First-principles data

formula, space group, system, theory, mean radial shift ⟨Δr⟩ of the defect's first neighbours (negative if inward) [angstrom], maximum host-atom displacement [angstrom]
NiPt₂Si₃Ti₃, P3m1, "neutral platinum vacancy (site 2 of 2), 36-atom cell", HSE06 hybrid DFT, -0.142, 0.313